Calculated properties

GFN1-xTB (tight binding) run on TaMo3S6Se2 (P-6m2), Va_S^{0} defect (site 2 of 3), 48-atom cell (remark: doubtful: it relaxed to a cell whose proportions differ from the given one's by over 8%) finished: electronic DOS in a window of about ±0.4 eV centered on the Fermi energy = 0.314 states/eV per atom
optB86b-vdW run on HfFe6Ge4Si2 (P6/mmm) (remark: doubtful) finished: electronic DOS in a window of about ±0.4 eV centered on the Fermi energy = 0.914 states/eV per atom, largest local spin magnetic moment μ_spin = 1.327 μ_B
HISS run on ZrTiTa2Si8 (Pmm2), Hf_Ta defect (site 2 of 2), 1 in 8 finished: electronic DOS in a window of about ±0.4 eV centered on the Fermi energy = 0.299 states/eV per atom
LDA run on MnSe (R-3m) (remark: not the ground state) finished: electronic DOS in a window of about ±0.4 eV centered on the Fermi energy = 0.672 states/eV per atom, near-EF spin polarization = -4.84 %, largest local spin magnetic moment μ_spin = 4.236 μ_B
r²SCAN+SOC run on AuAg3 (Pnma), Ga substituting for Au, 1 in 8 finished: electronic DOS in a window of about ±0.4 eV centered on the Fermi energy = 0.261 states/eV per atom
optB88-vdW run on filled β-manganese Mo3Co2N finished: electronic DOS in a window of about ±0.4 eV centered on the Fermi energy = 1.014 states/eV per atom, near-EF spin polarization = -29.28 %, largest local spin magnetic moment μ_spin = 0.914 μ_B
GGA-PBEsol run on A15 Mo3Sn (Pm-3n), Sc_Mo defect, 1 in 24 finished: electronic DOS in a window of about ±0.4 eV centered on the Fermi energy = 0.557 states/eV per atom
r²SCAN run on Co5Si3 (P63/mcm) finished: electronic DOS in a window of about ±0.4 eV centered on the Fermi energy = 0.638 states/eV per atom, near-EF spin polarization = -52.08 %, largest local spin magnetic moment μ_spin = 1.091 μ_B
r²SCAN run on VNbO4 (I-4m2), Sn substituting for Nb, 11.1% Sn finished: electronic DOS in a window of about ±0.4 eV centered on the Fermi energy = 0.319 states/eV per atom, near-EF spin polarization = 93.20 %, total magnetic moment per cell = 16.99 μ_B, largest local spin magnetic moment μ_spin = 1.589 μ_B
HSE06 run on Sc2TiNbGe2 (P-4m2), Ta_Sc defect, 1 in 8 finished: electronic DOS in a window of about ±0.4 eV centered on the Fermi energy = 0.494 states/eV per atom
GGA-PBEsol run on W3CoB3 (Cmcm) finished: electronic DOS in a window of about ±0.4 eV centered on the Fermi energy = 0.425 states/eV per atom
GGA-PBEsol run on Pu4O4I3Cl (I4mm) (remark: doubtful) finished: electronic DOS in a window of about ±0.4 eV centered on the Fermi energy = 1.777 states/eV per atom, near-EF spin polarization = 100 %